crystal & symmetry & functional & remark & Néel point [K] & molecular-field ordering temperature [K] & Weiss constant θ [K] & energy span of the magnon dispersion [meV] & maximum magnon velocity v$_{max}$ [km s⁻¹] \\
\hline
tetragonal MgIr$_2$O$_6$ & P4$_2$/mnm & DFT (r2SCAN) & With all its spins parallel, the crystal lies 11 meV per spin above this order in r2SCAN, which is far less than in the model. So its spins don't follow the model, and none of these values can be relied on & 201 & 274 & -175 & 217 & 66 \\